DFT results

Crystal, Symmetry, Method, Remark, Result
SnHgZnTe3, No. 156, PET-OMAD-S (machine-learned potential), -, cell volume per atom 34.7 Å³/atom
Ta2NbWAl12, Pmmm, optB88-vdW, doubtful: it includes the strain energy of another functional's geometry, formation enthalpy -0.30 eV atom⁻¹